Calculated properties

Q: What does MS-B86bl give for Cu1 Mo1 Ni2 in P4/mmm (at the lattice parameters of MoPt₂Cu)?
A: The electronic DOS in a window of about ±0.2 eV centered on the Fermi energy is 0.795 states/eV per atom.